DFT results

DFT-PBEsol run on C solute at the Σ5(210)[001] STGB in fcc Rh, one solute per 0.81 nm² of boundary area (remark: the same calculation in r2SCAN missed its lab check) finished: segregation energy from an interstitial site in bulk Rh (negative if bound) (most stable site) = -1.09 eV
DFT-r2SCAN run on B at the coincidence interface of Rh(111) with TiN(001), most stable interstitial site, one solute atom per 1.00 nm², matched at 16:11 surface cells, rotated by 4.3°, TiN strained by 2.4% and -0.8% (remark: not checked against measurements; an idealized interface, with no sites tried inside the TiN) finished: segregation energy from an interstitial site in bulk Rh (negative if bound) = -1.05 eV